Calculated properties

[rev-vdW-DF2] W2SSe2Te (P3m1), P3m1 ordering, 17% unlike pairs (remark: doubtful: a label or description may not fit the structure that was computed): relative energy vs. the P3m1 ordering with 22% heteroatomic pairs = -1.869 meV atom⁻¹